- surface-fluorinated ($\bar{1}$11)-oriented monoclinic HfO$_2$ (fluorine areal density 18.3 nm⁻²), C atom (bonded to 3 H and C, and to Hf of the surface) of intact adsorbed AlMe2(OiPr), adsorption density 0.76 nm⁻²: r2SCAN ΔSCF on r2SCAN+rVV10 geometries (remark: its lab check passed, but had no case like this; the surface is metastable, as it has a lower form; a bond of the surface opens) C 1s BE (vs. E$_{vac}$ of the adsorbate-free surface, one-point calibration to experiment) 292.32 eV
- amorphous Al$_2$O$_3$ surface with OH at an areal density of 7.2 nm⁻², C atom (bonded to 3 H and C; one of 6 alike) of intact adsorbed 2,2,6,6-tetramethyl-3,5-heptanedione (enol), adsorption density 0.45 nm⁻²: PBEsol ΔSCF on r2SCAN+rVV10 geometries (remark: its lab check passed, but had no case like this; one small patch, and a learned potential made the glass; the surface is metastable, as it has a lower form) C 1s BE (vs. E$_{vac}$ of the adsorbate-free surface, one-point calibration to experiment) 290.04 eV
- Ru(0001), with a full layer of H in fcc hollows, C atom (in a molecule with no bond to the surface; bonded to 3 H and C; one of 3 alike) of intact adsorbed GaEt3, coverage 0.99 per nm²: PBEsol ΔSCF on r2SCAN+rVV10 geometries (remark: its lab check passed, but had no case like this) C 1s core-level binding energy relative to E$_F$ (calibrated against one experimental peak) 283.87 eV
- hydroxylated anatase TiO2(001), with 4.7 terminal OH per nm², C atom (bonded to 3 H and N; one of 2 alike) of intact adsorbed 1,3-dimethylimidazol-2-ylidene, coverage 0.78 per nm²: PBEsol ΔSCF on r2SCAN+rVV10 geometries (remark: the real surface's full reconstruction is left out; at best metastable, as a reacted form is lower) C 1s BE (vs. E$_{vac}$ of the adsorbate-free surface, one-point calibration to experiment) 291.31 eV
- (101) surface of α-cristobalite SiO$_2$ with OCH$_3$ at a coverage of 4.9 nm⁻², surface C atom (bonded to 3 H, and to Br of the adsorbate; 0.4 Å above the adsorbate-free surface's top heavy atom) beside reacted HBr (split into CH3Br (with CH3 from the slab, with no bond to the surface) and H (on O)), adsorption density 0.61 nm⁻²: r2SCAN ΔSCF on r2SCAN+rVV10 geometries (remark: its lab check passed, but had no case like this; other products may be lower) C 1s BE (vs. E$_{vac}$ of the adsorbate-free surface, one-point calibration to experiment) 290.90 eV
- wurtzite ZnO(10$\bar{1}$0) bearing 11.9 F per nm² after fluorination, C atom (bonded to 3 H and Si; one of 3 alike) of intact adsorbed SiMe3Cl, adsorption density 0.75 nm⁻²: r2SCAN ΔSCF on r2SCAN+rVV10 geometries (remark: its lab check passed, but had no case like this; the surface is metastable, as it has a lower form; at best metastable, as a reacted form is lower; a bond of the surface opens) C 1s BE (vs. E$_{vac}$ of the adsorbate-free surface, one-point calibration to experiment) 290.71 eV
- clean Ta(110) surface, C atom (in CH3; bonded to 3 H, and to 3 Ta of the surface) of reacted Pt(MeCp)Me3 (split into C8H13Pt (on Ta) and CH3 (on Ta)), adsorption density 0.81 nm⁻²: r2SCAN ΔSCF on r2SCAN+rVV10 geometries (remark: its lab check passed, but had no case like this; other products may be lower) C 1s core-level binding energy relative to E$_F$ (calibrated against one experimental peak) 283.96 eV
- bare W(110), C atom (in C3NiO3; bonded to O and Ni) of the adsorbed product of the step Ni(CO)4 → Ni(CO)3* + CO*, coverage 0.88 per nm²: r2SCAN ΔSCF on r2SCAN+rVV10 geometries (remark: its lab check passed, but had no case like this; the product may have lower forms) C 1s core-level binding energy relative to E$_F$ (calibrated against one experimental peak) 285.97 eV
- bare Ge(100), with buckled dimers (p(2×2)), C atom (in CH3; bonded to 3 H, and to Ge of the surface) of reacted Pt(MeCp)Me3 (split into C8H13Pt (on Ge) and CH3 (on Ge)), coverage 0.78 per nm²: r2SCAN ΔSCF on r2SCAN+rVV10 geometries (remark: its lab check passed, but had no case like this; other products may be lower) C 1s BE (vs. E$_{vac}$ of the adsorbate-free surface, one-point calibration to experiment) 288.42 eV
- β-phase Ga$_2$O$_3$ (010) facet with a hydroxyl layer of 5.8 terminally bound and 5.8 bridge-bonded OH per nm², C atom (in C4H10GaO3; bonded to 2 H, O and C) of the adsorbed product of the step O-GaEt2* + O3 → O-GaEt(CH2CH2-OOOH)* (earlier: GaEt3 binds at O-H and loses Et as C2H6), adsorption density 0.73 nm⁻²: HSE06 ΔSCF on r2SCAN+rVV10 geometries (remark: its lab check passed, but had no case like this; the product may have lower forms) C 1s BE (vs. E$_{vac}$ of the adsorbate-free surface, one-point calibration to experiment) 291.58 eV
- clean Pt(111) surface, C atom (in CH3; bonded to 3 H, and to Pt of the surface; one of 2 alike) of reacted AlMe3 (split into CH3Al (on Pt) and 2 × CH3 (on Pt)), adsorption density 0.94 nm⁻²: r2SCAN ΔSCF on r2SCAN+rVV10 geometries (remark: its lab check passed, but had no case like this; other products may be lower) C 1s core-level binding energy relative to E$_F$ (calibrated against one experimental peak) 282.95 eV